Computed values

formula, space group, case, theory, volume [Å³ per atom]
BiSb3Se6, R3m, under biaxial strain of -3% in the (0001) plane, LDA, 25.2